r2SCAN+rVV10, against HSE06's band edges predicts that the P_S defect in RbSmS₂ [R3̄m] (remark: 4f levels left out) has an energy separation between the deepest defect level and the nearest band edge of 1.32 eV, a donor ionization energy of 2.31 eV and a dopant acceptor level above the VBM of 1.32 eV.
r2SCAN, against HSE06's band edges predicts that the Beᵢ defect in barium pentatitanate [P2₁/c] has an energy separation between the deepest defect level and the nearest band edge of 0.48 eV.
r2SCAN, against HSE06's band edges predicts that the Bᵢ defect in yttrium heptatantalate [P6̄c2] has an energy separation between the deepest defect level and the nearest band edge of 1.09 eV.
r2SCAN, against HSE06's band edges predicts that the Ti_Pb defect in ordered PbZr₀.₇₅Ti₀.₂₅O₃ [I4mm] has an energy separation between the deepest defect level and the nearest band edge of 0.82 eV.